Calculated properties

r²SCAN+rVV10 with HSE06 band edges run on Fd-3m ZnGa2O4(111) on P63/mmc InGaO3(0001) finished: valence band offset ΔE_v (positive if lower in the substrate) = 0.69 eV, conduction band offset ΔE_c (positive if lower in the substrate) = 1.81 eV
r²SCAN+rVV10 with HSE06 band edges run on R-3 CaSnO3(10-14) on P63/mmc LaSeF(10-12) finished: valence band offset ΔE_v (positive if lower in the substrate) = -2.71 eV, conduction band offset ΔE_c (positive if lower in the substrate) = -0.35 eV
r²SCAN+rVV10 with HSE06 band edges run on hexagonal InN(11-20)/hexagonal MoS2(0001) heterostructure finished: valence band offset ΔE_v (positive if lower in the substrate) = 0.06 eV, conduction band offset ΔE_c (positive if lower in the substrate) = -0.70 eV
r²SCAN+rVV10 with HSE06 band edges run on hexagonal BN(0001)/matlockite-type BaHCl(001) heterostructure finished: valence band offset ΔE_v (positive if lower in the substrate) = -0.79 eV, conduction band offset ΔE_c (positive if lower in the substrate) = 0.30 eV